r²SCAN predicts that Sn₂PdRuSr (No. 129) has a (ρλ)_max (worst transport axis) of 30.4 ×10⁻¹⁶ Ω m².